r2SCAN predicts that trigonal VRh₂O₆ (space group P321, #150) has a shortest V–O distance of 1.84 Å and a shortest Rh–O distance of 1.98 Å.
r2SCAN gives PuTa4O12 (space group I4/mmm) a basal-plane hole effective mass of 6.7 m₀ and an effective mass of holes in the c direction of 8.1 m₀.